Compound; System; Theory; Remark; Result
amorphous InGaZnO4 of low density (5.53 g/cm³); O atom (neighbours In at 2.06 Å (which has 6 O), In at 2.14 Å (5 O), In at 2.16 Å (6 O), In at 2.42 Å (6 O)), defect-free, quenched sample 4, 1 eV broadening, energy scale calibrated to ZnO's measured peak; r2SCAN with half a core hole; "not checked against measurements; a learned potential made the glass"; "absolute height of the 1st of 4 peaks in the oxygen K-edge absorption spectrum 1.28 Mb; peak absorption cross section at the oxygen K edge (2nd peak out of 4) 0.73 Mb; peak absorption cross section σ_peak at the oxygen K edge (3rd peak out of 4) 0.78 Mb; oxygen K-edge X-ray absorption cross section at peak 4 of 4 0.71 Mb"
amorphous Ga2O3; O atom (neighbours Ga at 1.86 Å (which has 5 O), Ga at 1.90 Å (5 O), Ga at 1.92 Å (5 O)), defect-free, quenched sample 1, 1 eV broadening, energy scale calibrated to ZnO's measured peak; r2SCAN with a full core hole; "not checked against measurements; a learned potential made the glass"; "absolute height of the 1st of 2 peaks in the oxygen K-edge absorption spectrum 1.36 Mb; peak absorption cross section at the oxygen K edge (2nd peak out of 2) 0.90 Mb"
a-InGaZnO (In:Ga:Zn = 10:1:1); "O atom (of a hydroxyl; neighbours In at 2.29 Å (which has 6 O), In at 2.34 Å (6 O), In at 2.43 Å (6 O); H at 0.974 Å; 0.97 Å from the defect) at interstitial H (charge +1; as a hydroxyl; nearest metals In at 2.6 Å, In at 2.7 Å, In at 2.7 Å, Ga at 2.9 Å and In at 3.0 Å), broadened by 1 eV, energy scale aligned to the experimental peak of ZnO"; r2SCAN with a full core hole; "not checked against measurements; a learned potential made the glass"; height of the only peak in the O K-edge absorption cross-section 1.84 Mb
a-InGaZnO (In:Ga:Zn = 3:1:1); O atom (neighbours Zn at 1.96 Å (which has 4 O), Zn at 2.06 Å (5 O), In at 2.08 Å (5 O), Zn at 2.14 Å (4 O)), pristine, quenched model 4, 1 eV broadening, energies calibrated against the measured ZnO peak; r2SCAN with half a core hole; "not checked against measurements; a learned potential made the glass"; "absolute height of the 1st of 3 peaks in the oxygen K-edge absorption spectrum 0.81 Mb; peak absorption cross section at the oxygen K edge (2nd peak out of 3) 0.93 Mb; peak absorption cross section σ_peak at the oxygen K edge (3rd peak out of 3) 0.49 Mb"
a-InGaZnO (In:Ga:Zn = 3:1:2); O atom (neighbours Zn at 2.00 Å (which has 4 O), Zn at 2.00 Å (4 O), Ga at 2.09 Å (5 O), In at 2.16 Å (6 O)), pristine, quenched model 1, 1 eV broadening, energies calibrated against the measured ZnO peak; r2SCAN with a full core hole; "not checked against measurements; a learned potential made the glass"; "absolute height of the 1st of 4 peaks in the oxygen K-edge absorption spectrum 0.86 Mb; peak absorption cross section at the oxygen K edge (2nd peak out of 4) 0.77 Mb; peak absorption cross section σ_peak at the oxygen K edge (3rd peak out of 4) 0.80 Mb; oxygen K-edge X-ray absorption cross section at peak 4 of 4 0.63 Mb"
a-InGaO (In:Ga = 3:1); "O atom (neighbours In at 2.12 Å (which has 6 O), In at 2.17 Å (5 O), In at 2.26 Å (6 O), In at 2.27 Å (5 O); 2.76 Å from the defect) at an O vacancy (charge +2; the missing O was bonded to 2 In and 1 Ga; nearest metals In at 2.4 Å, In at 2.5 Å, Ga at 3.0 Å, In at 3.2 Å and Ga at 3.4 Å), broadened by 1 eV, energy scale aligned to the experimental peak of ZnO"; r2SCAN with half a core hole; "not checked against measurements; a learned potential made the glass"; "absolute height of the 1st of 2 peaks in the oxygen K-edge absorption spectrum 1.40 Mb; peak absorption cross section at the oxygen K edge (2nd peak out of 2) 0.99 Mb"
a-InGaZnO (In:Ga:Zn = 1:3:6); O atom (neighbours Ga at 1.83 Å (which has 4 O), Ga at 1.85 Å (4 O), Ga at 2.05 Å (6 O)), pristine, quenched model 3, 1 eV broadening, energies calibrated against the measured ZnO peak; r2SCAN with half a core hole; "not checked against measurements; a learned potential made the glass"; "absolute height of the 1st of 3 peaks in the oxygen K-edge absorption spectrum 1.13 Mb; peak absorption cross section at the oxygen K edge (2nd peak out of 3) 1.20 Mb; peak absorption cross section σ_peak at the oxygen K edge (3rd peak out of 3) 0.37 Mb"
a-InZnO (In:Zn = 1:3); O atom (neighbours Zn at 2.04 Å (which has 4 O), Zn at 2.04 Å (5 O), In at 2.11 Å (6 O), In at 2.21 Å (6 O)), pristine, quenched model 2, 1 eV broadening, energies calibrated against the measured ZnO peak; LAK with a full core hole on r2SCAN geometries; "not checked against measurements; a learned potential made the glass"; "absolute height of the 1st of 2 peaks in the oxygen K-edge absorption spectrum 0.85 Mb; peak absorption cross section at the oxygen K edge (2nd peak out of 2) 0.94 Mb"